Calculated properties

compound	symmetry	case	method	remark	result
additional zinc atom in the amorphous Zr₂Al₂O₇ matrix	-	q = 0, ensemble mean over amorphous models, lowest-energy site in each	PBEsol on r²SCAN geometries	not checked against measurements; a learned potential made the glass; charge or spin leaves the guest in some cells	insertion energy relative to bulk Zn 1.84 eV; insertion energy relative to an isolated Zn atom 0.26 eV
hydroxylated wurtzite ZnO(101̄0) bearing terminal OH, bridging OH and H₂O at 3.0, 3.0 and 3.0 per nm² respectively	-	surface O atom (bonded to H and 3 Zn; donating an H bond to O; 1.7 Å below the adsorbate-free surface's top heavy atom) beside reacted acetic acid (split into C2H3O2 (on Zn) and H (on O)), at a coverage of 0.75/nm²	r²SCAN+rVV10	other products may be lower	O-H bond distance 1.01 Å; shortest O–Zn bond length 1.97 Å; maximum bond distance r_max(O–Zn) 2.06 Å; H···O hydrogen-bond length (as donor) 1.61 Å
antiferrodistortive strontium titanium trioxide	-	substitutional platinum impurity at the titanium site, charge -1, spin 1/2, about C1 symmetry, nucleus: Pt with 6 O at 2.00 to 2.17 Å, part of the defect and with the most spin	DD-PBE0 on HSE06 geometries	transition-metal guests' couplings missed their lab check; much of the isotropic part may be the PAW potential's error; some of the distortion may be the host's own; the orbital term is left out, and may be large	isotropic hyperfine interaction a_iso with platinum-195 -120 MHz
amorphous In-Ga-Zn oxide (In:Ga:Zn = 2:1:1)	-	In atom (bonded to 4 O and 1 H; to 5 O without the defect; 1.86 Å from the defect) at an O vacancy holding two H (charge 0; as two H on metals; the missing O was bonded to 1 In, 2 Ga and 1 Zn; nearest metals Ga at 1.7 Å, Zn at 1.8 Å, In at 2.2 Å, Ga at 3.1 Å and In at 3.7 Å)	HSE06 on r²SCAN geometries	such values missed their lab check, which had only other elements; a learned potential made the glass	¹¹⁵In quadrupolar coupling constant C_Q 230 MHz
monoclinic hafnium(IV) oxide	-	substitutional erbium impurity at the hafnium site, direction-averaged, q = -1, n_def = 1e20 cm⁻³, carrier-phonon scattering not included	r²SCAN + T-matrix and Boltzmann transport	this method missed its lab check on dopants that give free carriers; the defect's scattering is probably a little low; the host's anharmonic force constants fit less well than usual	phonon thermal conductivity at room temperature with mean free paths limited to 20 nm by boundary scattering 5.26 W/(m·K); phonon thermal conductivity at room temperature with mean free paths limited to 100 nm by boundary scattering 8.20 W/(m·K); phonon thermal conductivity at room temperature with mean free paths limited to 1000 nm by boundary scattering 11.3 W/(m·K)
short-circuited V(001)/PbZr₀.₅Ti₀.₅O₃(001)/V(001) capacitor with a tetragonal P4mm film	-	17 cation planes thick, ending in PbO, ordered alloy, bcc V strained to fit the film, single domain, planes counted from the interface that the polarization points away from	r²SCAN+rVV10	not checked against measurements; the electrode is strained by up to 5.3%; an interface reacted	mean cation Bader charge q_Bader in cation plane 7 1.40 e; mean cation Bader charge q_Bader in cation plane 8 2.46 e; mean cation Bader charge q_Bader in cation plane 9 1.40 e; mean cation Bader charge q_Bader in cation plane 10 2.46 e; mean cation Bader charge q_Bader in cation plane 11 1.40 e; mean cation Bader charge q_Bader in cation plane 12 2.46 e
P at the fcc Cu Σ9 (114)[11̄0] symmetric tilt GB	-	solute concentration at the boundary of 1 atom/1.08 nm²	DFT-PBEsol	the same calculation in r2SCAN missed its lab check	solute binding energy at the most stable site relative to a substitutional site in bulk Cu, negative if bound -0.37 eV
overall deposition reaction WCl₅(g) + 5 Zn(C₂H₅)₂(g) → W(s) + 5 Zn(C₂H₅)Cl(g) + 5 C₂H₄(g) + 5/2 H₂(g)	-	-	optB88-vdW//rev-vdW-DF2	this method missed its lab check, putting depositions too far uphill	electronic energy of reaction 0.08 eV; reaction free energy at 200 °C with each gas at 1 bar -4.82 eV; reaction free energy at 300 °C with each gas at 1 bar -5.69 eV; reaction free energy at 400 °C with each gas at 1 bar -6.56 eV
wurtzite AlN (101̄0) slab model (space group P63mc, 6 cation layers, no substrate)	-	3×2 lateral cell (92 Å²), no adsorbates, 1 substitutional Ga at Al sites, dopants in the subsurface cation layer	one-shot HSE06 on r²SCAN+rVV10 orbitals and geometries	not checked against measurements; the k-mesh can miss a band edge	vacuum level on the side nearer the dopants minus the valence band edge energy 6.45 eV; ionisation energy of the far face 6.44 eV; electron affinity χ on the dopant side 2.50 eV; electron affinity (EA) at the face farther from the dopants 2.49 eV; theoretical electronic band gap (counting any surface states) 3.95 eV
diamond-cubic Ge	Fd-3m	P on Ge's site next to a vacancy of Ge, at the measured lattice, charge 0, spin 1/2, about Cs symmetry, nucleus: Ge with 3 Ge at 2.46 to 2.48 Å, with the most spin	DFT-HSE06	probably depends on the cell's size; sensitive to the k-mesh; rough, as it's sensitive to the k-mesh; the isotropic part lacks core polarization	⁷³Ge principal hyperfine coupling constant of smallest magnitude -160 MHz; germanium-73 hyperfine tensor eigenvalue with the middle absolute value -160 MHz; principal component of A(⁷³Ge) with the largest absolute value -207 MHz
initially clean Co(0001) after adsorption of 4.8 Cl atoms per nm²	-	reaction HCl(g) → Cl(surface) + 1/2 H2(g), in-plane supercell area: 0.63 nm2	rev-vdW-DF2//r²SCAN+rVV10	r2SCAN+rVV10 missed its lab check	mean energy change of the reaction on going from zero to this coverage -1.49 eV
α-Al2O3	R-3c	interstitial Cu, net spin 2 μB at charge +3 and 1 μB at charge +2	DFT-HSE06	-	(3+/2+) triple donor level above the valence band 0.79 eV; (3+/2+) triple donor level below the conduction band 7.32 eV